First-principles data

crystal & case & method & remark & result \\
\hline
the reaction RhCl(PF3)2* → Rh(PF3)2* + Cl* on Rh(100) & - & rev-vdW-DF2 & this method missed its lab check; a bond is so stretched that an adsorbate may be little more than its pieces; it probably has a faster way to split & activation barrier from the adsorbed reactant 0.21 eV \\
bond-breaking step HCHO* → HCO* + hydrogen adatom on ruthenium (0001) with a preadsorbed PF3 density of 2.9 nm⁻² & 1.02 nm² surface supercell & optB88-vdW//rev-vdW-DF2 & the same calculation in rev-vdW-DF2 missed its lab check on clean surfaces' barriers & activation barrier from the adsorbed reactant 0.27 eV; reverse activation barrier from the separately adsorbed products 0.53 eV; energy of the transition state less that on the clean surface, both relative to the gas 0.00 eV \\